[WC] MgAuSb (space group F-43m), +2% biaxial strain in the (001) plane, other dimensions held: density of states within about 0.2 eV of the Fermi level = 0.196 states/eV per atom, mean Fermi velocity = 7.170 10⁵ m/s
[r2SCAN] Ti₂Si (space group I4/mcm): density of states within about 0.2 eV of the Fermi level = 0.444 states/eV per atom, shear modulus (Hill average) = 109.9 GPa, Young's modulus (Hill average) = 264.6 GPa, elastic constant C11 = 258.1 GPa, elastic constant C12 = 104.1 GPa, elastic constant C13 = 75.29 GPa
[r2SCAN] PtCu₃ (space group Pm-3m), (110) in-plane biaxial strain of +1%: density of states within about 0.2 eV of the Fermi level = 0.421 states/eV per atom, energy relative to the unstrained cell = 2.178 meV/atom, mean in-plane stress, positive in tension = 2.835 GPa
[PBEsol] Ge₂SiC (space group R3m): density of states within about 0.2 eV of the Fermi level = 0.198 states/eV per atom, shear modulus (Hill average) = 48.02 GPa, Young's modulus (Hill average) = 123.8 GPa, elastic constant C11 = 141.6 GPa, elastic constant C12 = 48.13 GPa, elastic constant C13 = 75.87 GPa
[WC] bismuth monotelluride (space group Fm-3m): density of states within about 0.2 eV of the Fermi level = 0.761 states/eV per atom, mean Fermi velocity = 12.27 10⁵ m/s
[PBEsol] CsIrF₆ (space group R-3m), +1.5% uniaxial strain parallel to [0001] (remark: doubtful: the average over energy may be far from the value at the Fermi level itself, and can even change the other way): density of states within about 0.2 eV of the Fermi level = 0.970 states/eV per atom
[HSE06+D3(BJ)] Hf₃S₂Se₂Te₂ (space group P3m1), under +3.6% shear between [1-100] and [0001]: density of states within about 0.2 eV of the Fermi level = 0.082 states/eV per atom
[optB88-vdW] Au₄Ag₃ (space group Immm): density of states within about 0.2 eV of the Fermi level = 0.235 states/eV per atom
[PBEsol] InGa₃N₃As (space group R3m) (remark: doubtful): density of states within about 0.2 eV of the Fermi level = 0.148 states/eV per atom
[r2SCAN+D3(BJ)-ATM] 2H-tantalum(IV) sulfide: density of states within about 0.2 eV of the Fermi level = 0.762 states/eV per atom
[PBEsol] VNi (space group P4/nmm): density of states within about 0.2 eV of the Fermi level = 0.856 states/eV per atom, mean Fermi velocity = 2.690 10⁵ m/s
[LDA] VNiGe (space group P-6m2), under +4.5% shear between [0001] and [1-100]: density of states within about 0.2 eV of the Fermi level = 1.049 states/eV per atom, mean Fermi velocity = 1.839 10⁵ m/s
[r2SCAN] Ta₂MoMn (space group Fm-3m): density of states within about 0.2 eV of the Fermi level = 0.712 states/eV per atom, mean Fermi velocity = 4.479 10⁵ m/s, shear modulus (Hill average) = 102.2 GPa, Young's modulus (Hill average) = 268.8 GPa, elastic constant C11 = 434.8 GPa, elastic constant C12 = 146.0 GPa
[rev-vdW-DF2] TaMo₂Se₂Te₄ (space group P3m1): density of states within about 0.2 eV of the Fermi level = 0.422 states/eV per atom
[r2SCAN] Co₂Ag₃Ni₃ (space group Amm2): density of states within about 0.2 eV of the Fermi level = 0.636 states/eV per atom, spin polarisation near the Fermi level = -55.53 %, largest spin moment on one atom = 1.987 μB
[r2SCAN] Cd₉Li (space group Pmmm): density of states within about 0.2 eV of the Fermi level = 0.315 states/eV per atom
[rMS-RPBEl] Fe₂CoGe (space group F-43m), +2% axial strain along [001] at fixed cross-section: density of states within about 0.2 eV of the Fermi level = 0.473 states/eV per atom, mean Fermi velocity = 3.801 10⁵ m/s, spin polarisation near the Fermi level = 23.71 %, largest spin moment on one atom = 2.716 μB
[PBEsol] Sc₄SnAsTe₂ (space group P2/m), in the unit cell of Sc₄GeAsTe₂: density of states within about 0.2 eV of the Fermi level = 0.365 states/eV per atom, shear modulus (Hill average) = 46.03 GPa, Young's modulus (Hill average) = 117.7 GPa, Poisson's ratio (Hill average) = 0.278, longitudinal speed of sound in a polycrystal = 5.054 km/s, transverse speed of sound in a polycrystal = 2.801 km/s
[vdW-DF] chromium monosilicide (space group P2₁3), (110) in-plane biaxial strain of +3% (remark: doubtful: the average over energy may be far from the value at the Fermi level itself, and can even change the other way): density of states within about 0.2 eV of the Fermi level = 1.121 states/eV per atom
[AM05] TaZn₃ (space group I4/mmm): density of states within about 0.2 eV of the Fermi level = 0.648 states/eV per atom
[r2SCAN] UHg2 (space group P6/mmm): density of states within about 0.2 eV of the Fermi level = 0.660 states/eV per atom, mean Fermi velocity = 3.377 10⁵ m/s, spin polarisation near the Fermi level = 47.23 %, largest spin moment on one atom = 2.793 μB
[SCAN+rVV10] CrIrTe (space group Cmcm), pressure: 6 GPa: density of states within about 0.2 eV of the Fermi level = 0.357 states/eV per atom
[PBEsol] SrCaIrGaO6 (space group Cm), +2% uniaxial strain along [001], other dimensions held (remark: doubtful: two programs disagree under PBEsol): density of states within about 0.2 eV of the Fermi level = 0.516 states/eV per atom, spin polarisation near the Fermi level = -37.45 %
[r2SCAN] Si₄CGe₃ (space group P3m1): density of states within about 0.2 eV of the Fermi level = 0.103 states/eV per atom, shear modulus (Hill average) = 58.48 GPa, Young's modulus (Hill average) = 145.3 GPa, elastic constant C11 = 160.3 GPa, elastic constant C12 = 66.98 GPa, elastic constant C13 = 36.14 GPa
[optB86b-vdW] Ag₄CuAl₃ (space group P2/m): density of states within about 0.2 eV of the Fermi level = 0.266 states/eV per atom
[LDA] YSi3 (space group Cmcm), at 2 GPa: density of states within about 0.2 eV of the Fermi level = 0.308 states/eV per atom
[HSE06] La₂BiAs (space group P4/mmm), pressure: 1 GPa: density of states within about 0.2 eV of the Fermi level = 0.055 states/eV per atom
[r2SCAN+rVV10] MoCo3Si5 (space group P3m1): density of states within about 0.2 eV of the Fermi level = 0.211 states/eV per atom
[PBEsol] Co₂FeSi (space group Fm-3m): density of states within about 0.2 eV of the Fermi level = 1.237 states/eV per atom, mean Fermi velocity = 2.069 10⁵ m/s, spin polarisation near the Fermi level = -70.04 %, shear modulus (Hill average) = 81.05 GPa, Young's modulus (Hill average) = 217.6 GPa, elastic constant C11 = 274.5 GPa
[LDA] RhCu₄Al₅ (space group C2/m): density of states within about 0.2 eV of the Fermi level = 0.279 states/eV per atom
[AM05] Pd₃Ge (space group Fm-3m): density of states within about 0.2 eV of the Fermi level = 0.480 states/eV per atom, mean Fermi velocity = 7.093 10⁵ m/s
[r2SCAN+SOC] TiGe2 (space group I4/mmm), on the lattice of MoGe2: density of states within about 0.2 eV of the Fermi level = 0.802 states/eV per atom, mean Fermi velocity = 4.711 10⁵ m/s